Computed values

| crystal | space group | case | theory | remark | ¹¹B isotropic HFCC [MHz] | ¹¹B anisotropic hyperfine constant b (A∥ = a + 2b) [MHz] | nuclear quadrupole coupling constant of ¹¹B [MHz] | Voronoi spin population of the atom [electrons] |
|---|---|---|---|---|---|---|---|---|
| h-BN | P63/mmc | B on N's site, at the measured lattice, charge +1, spin 1/2, about C1 symmetry, nucleus: B with 3 N at 1.44 to 1.47 Å, 4.14 Å from the atom with the most spin | DD-PBE0 on HSE06 geometries | the state is in doubt | 8.19 | 1.49 | 3.64 | 0.010 |